{"compound": "ordered AlP₀.₅As₀.₅", "space_group": "#160", "system": "neutral P on the As site, 52-atom cell, chemical potentials of the pure elements", "method": "GGA-PBE", "energy of formation [eV]": -0.3}
{"compound": "Si₃GeSn₂", "space_group": "#156", "system": "neutral Ge vacancy defect, 24-atom cell, chemical potentials of the pure elements", "method": "vdW-DF-cx", "remark": "doubtful: it includes the strain energy of another functional's geometry", "energy of formation [eV]": 1.7}
{"compound": "ScInO₃ (001) surface", "space_group": "#12", "system": "6.6-Å-thick slab", "method": "GGA-PBEsol", "IP [eV]": 6.5}
{"compound": "InAl2As3", "space_group": "P3m1", "system": "Sn substituting for Al (site 1 of 2), under -1% of biaxial strain in the (0001) plane ({111} on the underlying cubic axes), 1 in 8", "method": "GGA-PBEsol", "remark": "doubtful", "net spin magnetization integrated over the cell [μB]": 0.196, "maximum local spin moment [μB]": 0.023}
{"compound": "brucite MgH₂O₂", "space_group": "#164", "system": "two-dimensional (2D) nanosheet, 1L", "method": "PBE+D3(BJ)", "directionally averaged hole effective mass (harmonic mean) [m0]": 1.126}
{"compound": "ordered GeS₀.₅Te₀.₅ (112̄0) surface", "space_group": "#160", "system": "4.0-Å-thick slab", "method": "GGA-PBEsol", "IP [eV]": 4.9}
{"compound": "Hf3Zr2C5", "space_group": "R-3m", "system": "P substituting for C (next to 6 Zr), 20% P", "method": "GGA-PBE", "a-axis length [Å]": 3.361, "lattice constant c [Å]": 42.17, "mean dopant-site bond length (CN = 6) [Å]": 2.645, "change in average atomic volume [%]": 7.834}
{"compound": "SnGeSi₂O₈", "space_group": "#5", "method": "GGA-PBEsol", "directionally averaged hole effective mass (harmonic mean) [m0]": 3.402, "enthalpy of mixing ΔH_mix from the C2221 end members GeSiO₄ and SnSiO₄ [meV per atom]": 0.717}
{"compound": "rock-salt caesium chloride (001) surface", "space_group": "#225", "system": "10.3-Å-thick slab", "experiment": "CsCl (Pm-3m): ionisation energy = 7.71 eV (photoelectric threshold)", "method": "PBE+D3(BJ)", "IP [eV]": 5.7}
{"compound": "LaTh2Ir3Cd3", "space_group": "Amm2", "method": "r²SCAN", "formation energy per atom [eV per atom]": -0.7}
{"compound": "yttrium monoaluminate", "space_group": "#148", "method": "MACE-MPA-0 (machine-learned potential)", "arithmetic mean of the Voigt and Reuss shear moduli [GPa]": 69.54, "E_Hill [GPa]": 183.6, "C11 [GPa]": 287.9, "C12 [GPa]": 144.3, "C13 [GPa]": 95.32, "C33 [GPa]": 286.6}
{"compound": "VNb₃N₄", "space_group": "#187", "method": "GGA-PBE", "formation energy per atom [eV per atom]": -1.1}
{"compound": "CdCl2-type cadmium dibromide", "space_group": "#166", "system": "two-dimensional (2D) nanosheet, 3 layers thick", "method": "HSEsol", "IP [eV]": 8.1}
{"compound": "ZnPbS₂ (010) surface", "space_group": "#8", "system": "7.5-Å-thick slab", "method": "DFT-LDA", "remark": "doubtful: the cells may differ in a second way, such as a distortion that only some of them made, so their differences needn't come from the stated change", "CBM depth below vacuum [eV]": 3.6}
{"compound": "Al₅GaN₆", "space_group": "#8", "system": "neutral Al self-interstitial, 36 atoms per supercell", "method": "PW91", "net spin magnetization integrated over the cell [μB]": 1, "maximum local spin moment [μB]": 0.251}
{"compound": "SrBaNaO₆Cl", "space_group": "#216", "system": "Mg-on-Na substitution, substitution level 1/4", "method": "GGA-PBEsol", "a-axis length [Å]": 7.878, "mean dopant-site bond length (CN = 6) [Å]": 2.123, "change in average atomic volume [%]": -0.605}